Simulation summary

When monoclinic ZnV3O(PO4)3 (P21/m, #11) is calculated with r2SCAN+U, the net magnetic moment μ is 0.1 μB/atom.

We ran r2SCAN on VPt12Zn3 (P4/mmm) and found that its net magnetic moment μ is 0.0 μB/atom.